Simulation summary

We ran LAK on r²SCAN geometries on an O atom (bonded to 2 Ga and 1 Zn; 3.47 Å from the defect) at an O vacancy (charge 0; the missing O was bonded to 2 In, 1 Ga and 1 Zn; nearest metals Ga at 1.6 Å, In at 1.9 Å, Zn at 2.0 Å, In at 2.3 Å and In at 3.6 Å) in amorphous InGaZnO4 (cooled at 270 K/ps) (remark: such values missed their lab check; a learned potential made the glass) and found that its ¹⁷O NMR quadrupolar coupling parameter C_Q is 4.98 MHz.